Calculated properties

Q: What does the study of doping limits (r2SCAN+rVV10, against HSE06's band edges) give for Mg2CdTe3 (Cc)?
A: The upper limit of the Fermi level under n-type doping, measured down from the CBM is 0.20 eV and the p-type doping limit relative to the valence band maximum is 0.20 eV.

Task: estimate the the study of doping limits (r2SCAN+rVV10, against HSE06's band edges) result for AlInN₂ (Pna2₁, no. 33).
Answer: upper limit of the Fermi level under n-type doping, measured down from the CBM -1.34 eV and p-type doping limit relative to the valence band maximum 0.21 eV

Task: estimate the the study of doping limits (r2SCAN, against HSE06's band edges) result for AlZn₂LiSe₄ (I4̄2m, no. 121).
Answer: upper limit of the Fermi level under n-type doping, measured down from the CBM 0.527 eV and p-type doping limit relative to the valence band maximum 0.73 eV

Task: estimate the the study of doping limits (r2SCAN+rVV10, against HSE06's band edges) result for GeAs₂Se₄ (R3̄m, no. 166).
Answer: upper limit of the Fermi level under n-type doping, measured down from the CBM 0.95 eV, p-type doping limit relative to the valence band maximum 0.36 eV and larger of the n-type and p-type doping limits 0.95 eV

Q: What does the study of doping limits (r2SCAN, against HSE06's band edges) give for Ra4ZrO6 (R-3c)?
A: The upper limit of the Fermi level under n-type doping, measured down from the CBM is 0.19 eV.

Q: What does the study of doping limits (r2SCAN+rVV10, against HSE06's band edges) give for Tl2HfTe3 (P21/m)?
A: The upper limit of the Fermi level under n-type doping, measured down from the CBM is -0.14 eV and the p-type doping limit relative to the valence band maximum is -1.03 eV.

Task: estimate the the study of doping limits (r2SCAN+rVV10, against HSE06's band edges) result for NaP (P2₁2₁2₁, no. 19).
Answer: upper limit of the Fermi level under n-type doping, measured down from the CBM 0.169 eV and p-type doping limit relative to the valence band maximum -0.49 eV

Q: What does the study of doping limits (r2SCAN+rVV10, against HSE06's band edges) give for Mg₃Te₂Se (Cc, no. 9)?
A: The upper limit of the Fermi level under n-type doping, measured down from the CBM is -0.29 eV and the p-type doping limit relative to the valence band maximum is 0.33 eV.

Q: What does the study of doping limits (r2SCAN, against HSE06's band edges) give for Ag₂Ba₂Te₃ (C2/m, no. 12)?
A: The upper limit of the Fermi level under n-type doping, measured down from the CBM is 0.94 eV, the p-type doping limit relative to the valence band maximum is 0.18 eV and the lower of the n-type and p-type doping limits is 0.18 eV.

Q: What does the study of doping limits (r2SCAN, against HSE06's band edges) give for Zn3BeTe4 (P-43m)?
A: The upper limit of the Fermi level under n-type doping, measured down from the CBM is 0.98 eV and the p-type doping limit relative to the valence band maximum is -0.64 eV.

Q: What does the study of doping limits (r2SCAN, against HSE06's band edges) give for forsterite (Mg₂SiO₄) (Pnma, no. 62)?
A: The upper limit of the Fermi level under n-type doping, measured down from the CBM is 0.65 eV.

Q: What does the study of doping limits (r2SCAN, against HSE06's band edges) give for marshite (CuI)?
A: The upper limit of the Fermi level under n-type doping, measured down from the CBM is 2.17 eV and the p-type doping limit relative to the valence band maximum is -0.53 eV.

Task: estimate the the study of doping limits (r2SCAN, against HSE06's band edges) result for CaLaMgTaO6 (Pc).
Answer: upper limit of the Fermi level under n-type doping, measured down from the CBM 1.18 eV and p-type doping limit relative to the valence band maximum 2.30 eV

Q: What does the study of doping limits (r2SCAN, against HSE06's band edges) give for Ti₂BaO₅ (C2, no. 5)?
A: The upper limit of the Fermi level under n-type doping, measured down from the CBM is -0.30 eV and the p-type doping limit relative to the valence band maximum is 1.43 eV.

Q: What does the study of doping limits (r2SCAN+rVV10, against HSE06's band edges) give for SnCdTl₂Te₄ (I4̄2m, no. 121)?
A: The upper limit of the Fermi level under n-type doping, measured down from the CBM is 0.05 eV.

Task: estimate the the study of doping limits (r2SCAN, against HSE06's band edges) result for ScAgO₂ (P6₃/mmc, no. 194).
Answer: upper limit of the Fermi level under n-type doping, measured down from the CBM 1.07 eV

Task: estimate the the study of doping limits (r2SCAN, against HSE06's band edges) result for TiCdBi₂O₆ (R3, no. 146).
Answer: upper limit of the Fermi level under n-type doping, measured down from the CBM 1.59 eV and p-type doping limit relative to the valence band maximum 1.45 eV

Q: What does the study of doping limits (r2SCAN+rVV10, against HSE06's band edges) give for stannite-type ZnCu₂GeS₄?
A: The upper limit of the Fermi level under n-type doping, measured down from the CBM is 0.83 eV and the p-type doping limit relative to the valence band maximum is 0.18 eV.

Task: estimate the the study of doping limits (r2SCAN+rVV10, against HSE06's band edges) result for Ca₆N₂Te₃ (R3̄c, no. 167).
Answer: upper limit of the Fermi level under n-type doping, measured down from the CBM 0.04 eV and p-type doping limit relative to the valence band maximum 0.28 eV

Task: estimate the the study of doping limits (r2SCAN, against HSE06's band edges) result for MoNa₃N₃ (Cc, no. 9).
Answer: upper limit of the Fermi level under n-type doping, measured down from the CBM -0.79 eV

Q: What does the study of doping limits (r2SCAN, against HSE06's band edges) give for Ga₂SiS (I4̄2d, no. 122)?
A: The upper limit of the Fermi level under n-type doping, measured down from the CBM is 0.567 eV and the p-type doping limit relative to the valence band maximum is 0.47 eV.

Task: estimate the the study of doping limits (r2SCAN, against HSE06's band edges) result for pyrochlore Ta₂Ca₂O₇.
Answer: upper limit of the Fermi level under n-type doping, measured down from the CBM 0.45 eV and p-type doping limit relative to the valence band maximum 0.81 eV

Q: What does the study of doping limits (r2SCAN, against HSE06's band edges) give for SnGe₄Te₄Se (R3m, no. 160)?
A: The upper limit of the Fermi level under n-type doping, measured down from the CBM is 0.66 eV and the p-type doping limit relative to the valence band maximum is -0.36 eV.

Q: What does the study of doping limits (r2SCAN, against HSE06's band edges) give for ZrCa₄N₄ (P1̄, no. 2)?
A: The upper limit of the Fermi level under n-type doping, measured down from the CBM is -0.39 eV, the p-type doping limit relative to the valence band maximum is 0.78 eV and the lower of the n-type and p-type doping limits is -0.39 eV.